Simulation summary

[optB88-vdW//rev-vdW-DF2] C2H5* → C2H4* + H* on the Ni/Si-terminated NiSi(010) surface (lattice parameters b < a < c) (remark: the same calculation in rev-vdW-DF2 missed its lab check): E_a from the adsorbed reactant = 1.39 eV
[r2SCAN+rVV10//rev-vdW-DF2] CCCCC(ads) → CCC(ads) + C2(ads) on RuAl(100) with Al termination (remark: the same calculation in rev-vdW-DF2 missed its lab check): E_a from the adsorbed reactant = 1.40 eV
[rev-vdW-DF2] dissociation of adsorbed CH3CHC into adsorbed CH2CHC and H on Ir(111) (remark: this method missed its lab check): E_a from the adsorbed reactant = 0.78 eV
[r2SCAN+rVV10//rev-vdW-DF2] SiH3* → SiH2* + H* on the Sc/Si-terminated ScSi(010) surface (lattice constants c < a < b) (remark: the same calculation in rev-vdW-DF2 missed its lab check): E_a from the adsorbed reactant = 0.24 eV